Simulation summary

cobalt metal in P6_3/mmc, unsupported 1.19-nm-thick nanosheet with (0001) faces, made, thickness: 6 atomic layers, top-side adsorbate: ordered O at 9.6 atoms/nm², temperature: 300 K, transport direction: [11-20]
functional: RPBE on rescaled PBEsol geometries
remark: not checked against measurements; for the clean film: a lower magnetic state may have been missed
ballistic conductance normalized to the clean-film value in the same crystallographic direction: 0.752